BaLaNO [Pca21, No. 29], (100)-oriented surface, d_slab = 3.7 Å
functional: r2SCAN+D3(BJ)
specific surface energy: 0.69 J/m²

TiNbMo4Ru2 [R-3m, No. 166], (11-20)-oriented surface, d_slab = 8.8 Å
functional: HSE06
remark: doubtful: it includes the strain energy of another functional's geometry
specific surface energy: 2.63 J/m²

In2Ga3AsSb4 [Imm2, No. 44], (100)-oriented surface, d_slab = 6.6 Å
functional: PBEsol
specific surface energy: 0.52 J/m²

In2PAs [P-6m2, No. 187], (11-20)-oriented surface, d_slab = 9.7 Å
functional: r²SCAN
specific surface energy: 0.58 J/m²

MgCd4S3Te2 [I-4m2], (100) surface, 6.5 Å film
functional: r²SCAN
specific surface energy: 0.41 J/m²

Sc2Ta3C4 [C2/m, No. 12], (001)-oriented surface, d_slab = 6.9 Å
functional: MACE-MPA-0 (machine-learned potential)
specific surface energy: 1.54 J/m²

MgNi6In5 [C2/m], (100) surface, 13.1 Å film
functional: PBEsol
specific surface energy: 1.17 J/m²

MgScPt [P-62m], (10-10) surface, 18.4 Å film
functional: PBEsol
specific surface energy: 1.32 J/m²

Ag2Sn [I4/mmm, No. 139], (100)-oriented surface, d_slab = 3.6 Å
functional: r2SCAN+SOC
remark: doubtful: it includes the strain energy of another functional's geometry
specific surface energy: 0.70 J/m²

WPt4Cu3 [I4/mmm], (100) surface, 3.9 Å film
functional: r²SCAN
specific surface energy: 2.08 J/m²

HfPd2Cu [Pmmn], (100) surface, 9.1 Å film
functional: HSE06
remark: doubtful: it includes the strain energy of another functional's geometry
specific surface energy: 1.65 J/m²

VNi2Ga [Fm-3m, No. 225], (110)-oriented surface, d_slab = 4.0 Å
functional: PET-OMat-S (machine-learned potential)
specific surface energy: 1.70 J/m²

Li2SrSe2 [P-3m1], (11-20) surface, 12.9 Å film
functional: HSE06
specific surface energy: 0.55 J/m²

Au8InSn2 [C2/m, No. 12], (001)-oriented surface, d_slab = 12.9 Å
functional: r²SCAN
remark: doubtful: it includes the strain energy of another functional's geometry
specific surface energy: 0.40 J/m²

C40 TaGe2, (11-20)-oriented surface, d_slab = 6.6 Å
functional: vdW-DF3-opt1
remark: doubtful: it includes the strain energy of another functional's geometry
specific surface energy: 1.74 J/m²

Au2AgZn4 [R-3m, No. 166], (0001)-oriented surface, d_slab = 13.8 Å
functional: HSE12s
remark: doubtful: it includes the strain energy of another functional's geometry
specific surface energy: 0.84 J/m²

Ti5PtZn2 [I4/mmm, No. 139], (100)-oriented surface, d_slab = 7.6 Å
functional: HISS
remark: doubtful: it includes the strain energy of another functional's geometry
specific surface energy: 1.96 J/m²

orthorhombic LuGaO3, (100)-oriented surface, d_slab = 11.0 Å
functional: MACE-MPA-0 (machine-learned potential)
specific surface energy: 1.26 J/m²

In3NP2 [Imm2, No. 44], (100)-oriented surface, d_slab = 7.9 Å
functional: HSE06
remark: doubtful: it includes the strain energy of another functional's geometry
specific surface energy: 0.68 J/m²

TaNb2WC4 [R3m, No. 160], (11-20)-oriented surface, d_slab = 6.3 Å
functional: HSEsol
remark: doubtful: it includes the strain energy of another functional's geometry
specific surface energy: 3.37 J/m²

Sc2RuSn [P4/mmm, No. 123], (110)-oriented surface, d_slab = 6.8 Å
functional: HSE06
remark: doubtful: it includes the strain energy of another functional's geometry
specific surface energy: 1.48 J/m²

LaNiCuSi2 [I-4m2, No. 119], (100)-oriented surface, d_slab = 4.1 Å
functional: AM05
remark: doubtful: it includes the strain energy of another functional's geometry
specific surface energy: 1.72 J/m²

Ir2PdGa3 [P4/mmm, No. 123], (110)-oriented surface, d_slab = 8.2 Å
functional: HISS
remark: doubtful: it includes the strain energy of another functional's geometry
specific surface energy: 1.73 J/m²

ScNiCu [Cmcm, No. 63], (100)-oriented surface, d_slab = 3.9 Å
functional: PET-OMat-S (machine-learned potential)
specific surface energy: 1.56 J/m²